Calculated properties

Within r2SCAN+U, CuFeAlO4 (space group P4122) is found to have a principal component of the electric field gradient at the copper site of -24.7 ×10²¹ V/m², a (V_xx − V_yy)/V_zz at the Cu site of 0.00, an unsigned quadrupole coupling constant (QCC) of Cu of 131 MHz, a highest zero-field quadrupole resonance frequency of the Cu nuclei of 65.7 MHz, a principal component of the electric field gradient at the iron site of 3.57 ×10²¹ V/m² and a (V_xx − V_yy)/V_zz at the Fe site of 0.69.
Within r²SCAN, La₂O₄ (space group #12) is found to have an elastic tensor component C11 of 152 GPa, an elastic tensor component C12 of 109 GPa, an elastic tensor component C13 of 84.8 GPa, an elastic tensor component C22 of 197 GPa, an elastic tensor component C23 of 116 GPa and an elastic tensor component C33 of 206 GPa.